## orthorhombic ordered Mg0.4Cd0.4Zn0.2S (space group No. 44)
r2SCAN results
heat of formation: -1.18 eV atom⁻¹

## orthorhombic Ru2CuAl3 (space group No. 38)
HSE06 results
θD from elastic constants: 502.2 K

## Re4S3Se5 (space group P3m1), on the lattice of W4S3Se5
PBEsol+SOC results
net magnetization: 0.00 μB per atom

## Mg3HgSe4 (space group P-43m)
PBEsol results
conduction-band effective mass: 0.13 m₀